Within HSE06 on r2SCAN geometries, an In atom (neighbours O at 2.07, 2.07, 2.15, 2.16 and 2.29 Å; nearest metal Ga at 2.91 Å; 2.43 Å from the defect) at an O vacancy (charge +1; the missing O was bonded to 3 In; nearest metals In at 2.1 Å, In at 2.3 Å, In at 2.4 Å, Ga at 3.6 Å and Zn at 3.7 Å) in low-density amorphous InGaZnO4 (5.53 g/cm³) (remark: a learned potential made the glass; this form is never the stable one in HSE06) is found to have a N_s↑ − N_s↓ in the atom's PAW sphere of 0.004 electrons, a p contribution to the atom's net spin in its projector augmented-wave (PAW) sphere of 0.002 electrons and a local d spin magnetization in the PAW sphere of 0.002 electrons.